| formula | symmetry | case | functional | calculated E$_g$ (direct) [eV] |
|---|---|---|---|---|
| Ca3Zn3BiAs2H3 | R3 | on the lattice of Ca3Zn3BiSb2H3 | DD-RSH-CAM | 1.681 |
| ordered Cd$_{0.5}$Zn$_{0.5}$Te | Pmm2, #25 | - | evGW@r²SCAN | 1.972 |